First-principles data

## SnSSe, 2D form, +1% biaxial strain in its plane
HSE06@PBE results
computed minimum direct energy gap: 1.729 eV

## cubic BaSnO3 in Pm-3m, #221, +1.5% uniaxial strain along [110], other dimensions held
GGA-PBEsol results
lowest optical phonon frequency at Γ (imaginary shown as negative): 115.1 cm^-1